DFT results

With HISS, we obtain for O on F's site in CaF2 (space group Fm-3m) (net spin 0 μB at charge +1 and 1 μB at charge 0) (remark: a lower electronic state was found; one vibration describes it poorly; the carrier changes its orbital on the way; such barriers missed their lab check, and real ones can be far lower) a Marcus electron-capture barrier, q = +1 of 0.41 eV and a hole capture barrier from Marcus theory (initial charge state 0) of 0.25 eV.
With rev-vdW-DF2, we obtain for an ordered monolayer of the phosphonic acid C11H26NO3P (R-PO(OH)2 → RPO3H* + ½ H2, R = 11-aminoundecyl) on clean silver (111) surface (3.47 molecules/nm², 1 per cell) (remark: this kind of calculation missed its lab check) a monolayer thickness d between the uppermost atoms of the uncoated substrate and of the molecules, neglecting H of 12.2 Å.
With transition-state theory on RPBE//r2SCAN+rVV10, we obtain for the reaction SiH3(g) + H* → SiH4(g) (abstraction by a radical) at a surface C atom on H-terminated diamond(001)-(2×1) (surface supercell of 1.01 nm²) (remark: r2SCAN+rVV10 missed its lab check on barriers) a log rate (base 10, s⁻¹ per free site) with the gas at 1 Torr as the initial state, at 700 °C of -0.2, a log rate (base 10, s⁻¹ per free site) with the gas at 1 Torr as the initial state, at 900 °C of 0.6 and a log rate (base 10, s⁻¹ per free site) with the gas at 1 Torr as the initial state, at 1100 °C of 1.2.
With harmonic transition-state theory on r2SCAN+rVV10//rev-vdW-DF2, we obtain for the reaction Ti(CH3)Cl3* → TiCl3* + CH3* on Al-terminated γ-TiAl(110) precovered with 17.5 Al per nm² (1.37 nm² cell) (remark: the same calculation in rev-vdW-DF2 missed its lab check on clean surfaces' barriers; the path may rise further; only an estimate, as no saddle converged; the slab's lower magnetic state isn't used; may be too fast, as any rise to the separated fragments isn't counted) a log10 of the forward rate constant in s⁻¹ at 200 °C of 11.8, a log10 of the forward rate constant in s⁻¹ at 300 °C of 11.9, a log10 of the forward rate constant in s⁻¹ at 400 °C of 12.0 and a reactive sticking coefficient at 300 °C (log10) of -0.9.
With r2SCAN-D4//ωB97X-D3(BJ), we obtain for the gas-phase protolysis W(OH)3Br2 + H2O → W(OH)4Br + HBr (remark: the same calculation in ωB97M-V missed its lab check on activation energies; strong spin-orbit coupling is left out) a relative enthalpy of the transition state at 298 K, doublet path, step 1/2, versus separated reactants of -28.4 kJ/mol.
With ωB97M-V/SMD//B3LYP-D4, we obtain for the aqueous cleavage of the Ge-Ge bond of Ge(GeH3)(OH)2-GeH3 (a cluster model of germanium) by F⁻ (1 further explicit water, etchant at 1 mol/L, associative path) (remark: this method missed its lab check; the change with temperature is unreliable; with so few waters the barrier may be far off; ωB97M-V's barriers for Ge and SiGe are far above those from measured etch rates) a Δ‡G at 80 °C (greatest increase from the reactants or any preceding local minimum) of 86.8 kJ/mol and a decadic logarithm of the Eyring–Polanyi rate per bond in s⁻¹ at 80 °C with etchant at 1 mol dm⁻³ of 0.0.
With r2SCAN+rVV10, we obtain for the band of the rock of CH3 bonded to Si (the highest in wavenumber of 3 such; 3 modes per cell) at the reacting site after the step O-H* + SiMe3(NMe2) → O-SiMe3* + HNMe2 on hydroxylated α-Al2O3(1-102), with 4.1 terminal OH and 4.1 bridging OH per nm² (1.2 nm² cell) (remark: such values missed their lab check in r2SCAN+rVV10; the product may have lower forms) a lowest harmonic frequency in the band of 842 cm-1, a harmonic frequency ω of the band's highest-frequency mode of 859 cm-1, a harmonic infrared absorption frequency for surface-normal polarisation of 848 cm-1 and a harmonic frequency for in-plane polarization of 854 cm-1.
Calculations on Si dangling bond back-bonded to three Si atoms, plus added OH, near the Si2N2O/Si(001) interface (1.0 Å from interface 2 on the Si side) with DFT-HSE06 (remark: one site in one model; shallow levels aren't counted; a lower structure may be missing; its depth differs with its charge) yield a most stable charge state over the full Si bandgap of 0.00 e.
Calculations on (001)-oriented polar orthorhombic Hf0.5Zr0.5O2 (space group Pca2_1) between short-circuited nitrogen-terminated TiN(111) electrodes (8 cation planes across the film, ordered alloy, misfit taken up by straining the rock-salt TiN, abrupt single-domain approximation, P measured from cubic fluorite, 1/2 O inserted per terminal cation at the top interface, upward polarization) with r2SCAN+rVV10 (remark: the same calculation in HSE06 missed its lab check; an electrode reconstructed) yield an electron barrier height for polarization directed away from the interface of 2.27 eV, a Schottky barrier for electrons ΦBn (P toward the contact) of 2.68 eV, a φBp at the interface where P points from the electrode into the film of 2.34 eV and a p-type Schottky barrier with polarisation pointing towards the interface of 1.93 eV.
Calculations on a Ga atom (bonded to 4 O at 1.81 to 1.87 Å) in amorphous gallium zinc oxide with an atomic Ga:Zn ratio of 1:1 (pristine, quenched model 5) with HSE06 on r2SCAN geometries (remark: such values missed their lab check; a learned potential made the glass) yield a ⁷¹Ga quadrupolar coupling constant C_Q of 16.3 MHz.
Calculations on an O atom (bonded to W, and to Ti of the surface) of intact adsorbed WOCl4 on bare TiN(100) (coverage 0.86 per nm²) with r2SCAN on r2SCAN+rVV10 geometries yield a Bader charge on O in the ground state of -0.99 e, a Bader charge on core-ionised O, counting the hole's positive charge of -0.70 e and an increase in the adsorbate's Bader electron population with the core hole (an overestimate of the charge transfer) of 0.90.
With rev-vdW-DF2//r2SCAN+rVV10, we obtain for the reaction Hf(OCH3)* + F* + CH3OH(g) → Hf(OCH3)2* + HF(g) at a top Hf atom (originally bonded to 6 F) on HfF4(-111) (1.78 nm² cell) (remark: not checked against measurements; a state may be metastable) a reaction energy for uptake of the ligand of 0.23 eV.
With LAK on r2SCAN geometries, we obtain for a Ga atom (with a share of the trapped electrons; neighbours O at 1.90, 1.93 and 1.93 Å; nearest metal Ga at 2.66 Å; 1.64 Å from the defect) at an O vacancy (charge 0; the missing O was bonded to 3 Ga; nearest metals Ga at 1.5 Å, Ga at 1.6 Å, Ga at 2.4 Å, In at 3.4 Å and Ga at 3.4 Å) in amorphous indium gallium oxide with an atomic In:Ga ratio of 1:1 (remark: such values missed their lab check; a learned potential made the glass) a ⁷¹Ga quadrupolar coupling constant C_Q of -17.8 MHz and an asymmetry parameter η of the electric field gradient tensor of 0.51.
Calculations on diffusion of the pair of substitutional Cl and a vacancy on Al sites along the Σ5 (310)[001] symmetric tilt grain boundary in θ-CuAl2 with RPBE (remark: not checked against measurements; a path might leave an antisite behind) yield an Em along [1-30] of 2.23 eV, a migration barrier along the easiest direction, referenced to bulk of 0.16 eV and a migration barrier in the easiest direction minus the bulk's, plus the segregation energy of -1.20 eV.
Calculations on 0.9 HF/nm² adsorbed on hydroxylated monoclinic ZrO2(001) with an initial bridging-OH coverage of 7.5 nm⁻² (cell area 1.07 nm²) with HSE06//r2SCAN+rVV10 yield an E_VBM − E_vac for the upper half of the slab of -7.90 eV and a CBM of the slab's upper half vs. vacuum of -2.41 eV.
With DFT-r2SCAN, we obtain for a P-for-Zn substitution in cubic ZnTe (q = +1) a distance of the phosphorus atom from its nominal lattice position of 0.00 Å.
Calculations on an O atom (bonded to 2 In and 2 Zn; 2.46 Å from the defect) at an O vacancy (charge +2; the missing O was bonded to 2 In and 2 Zn; nearest metals Zn at 1.7 Å, In at 2.2 Å, In at 2.3 Å, Zn at 2.9 Å and Zn at 3.2 Å) in amorphous In-Zn oxide (In:Zn = 1:2) with DFT-r2SCAN (remark: not checked against measurements; a learned potential made the glass; without the cell's charged background, about 0.2 eV higher per unit of positive charge; with the core hole its sign may differ) yield an O 1s binding energy shift in the initial-state approximation, relative to the O mean in the pristine film of 0.36 eV and an initial-state O 1s core-level binding energy shift relative to the same atom in the defect-free structure of 0.17 eV.
With LAK with a full core hole on r2SCAN geometries, we obtain for an O atom (neighbours Ga at 2.08 Å (which has 5 O), In at 2.14 Å (6 O), In at 2.19 Å (6 O), In at 2.22 Å (6 O)) in amorphous indium gallium oxide with an atomic In:Ga ratio of 2:1 (no defects, quench #6, broadening = 1 eV, energy calibrated to expt. ZnO peak) (remark: not checked against measurements; a learned potential made the glass) an oxygen K-edge photoabsorption cross section at peak 1 of 2 of 1.32 Mb and a σ_abs at O K-edge peak 2 of 2 of 0.79 Mb.
With r2SCAN on r2SCAN+rVV10 geometries, we obtain for an N atom (bonded to 2 C and Hf; one of 2 alike) of intact adsorbed Hf(NEtMe)4 on bare Ir(111) (coverage 0.63 per nm²) a Bader charge on N in the ground state of -1.27 e, a Bader charge on core-ionised N, counting the hole's positive charge of -1.19 e, an increase in the adsorbate's Bader electron population with the core hole (an overestimate of the charge transfer) of 0.57 and a spread of initial-state N 1s binding-energy shifts over like sites (maximum minus minimum) of 0.15 eV.
With HISS, we obtain for interstitial C near the interface of SiO2 on the polar faces of 4H-SiC (model 3) (0.6 Å into the amorphous SiO2 from interface 2, the C face, (000-1), of 4H-SiC against SiO2, bonded to 1 C + 1 O at charge +2, bonded to 1 C + 1 H + 1 O + 1 Si at charge -2, Fermi level at the VBM of 4H-SiC, against graphite) (remark: one site in one model; includes a wider rearrangement of the stack; not checked against measurements) a formation energy of the defect with charge q = +2 of 0.28 eV, a formation energy of the defect with charge q = +1 of 1.48 eV and a formation energy of the defect with charge q = 0 of 1.93 eV.
Calculations on the etch step (*Ge)(*GeH)2Ge(OH) + H2O(g) → (*Ge)(*GeH)Ge(OH)2 + *GeH2 (H2O breaking the Ge-Ge chain bond) on Ge(110), with one H on each top Ge atom (1.36 nm² cell) with r2SCAN+rVV10 yield a zero-point energy term ΔZPE in the reaction barrier from the adsorbed state of -0.11 eV, a ZPE correction to ETS (referenced to the separated reactants) of -0.04 eV, a change in zero-point energy upon adsorption, before reaction of 0.07 eV and a ΔE_ZPE for forming the product from the separated reactants of 0.01 eV.
With PBEsol on rescaled r2SCAN geometries, we obtain for one He atom captured by the Zr monovacancy in ZrSi2 (space group Cmcm, #63) (10-fold Si-coordinated He, E_f(V_Zr) included, relative to He(g) and removed Zr in its elemental phase) (remark: not checked against measurements) an energy of solution ΔE_sol (ZPE not included) of 4.45 eV and an E_sol incl. r2SCAN ZPE of 4.53 eV.
Calculations on a Cr-for-Si substitution in Si2N2O (space group Cmc21, #36) (charge -2, spin 2, about C1 symmetry, nucleus: Cr with 1 O at 1.90 Å and 3 N at 1.97 to 2.10 Å, part of the defect and with the most spin) with r2SCAN on HSE06 geometries (remark: not checked against measurements; the sign means little, as η is near 1) yield a CQ(⁵³Cr) of 16.6 MHz.
Calculations on Mn on Pb's site in tetragonal PbTiO3 (space group P4mm) (with the pure elements as reservoirs) with rev-vdW-DF2 with HSE06 band edges (remark: not checked against measurements) yield a formation energy with the Fermi level at midgap of -0.15 eV and an energetically most favorable charge state, Fermi level halfway between VBM and CBM of 1 e.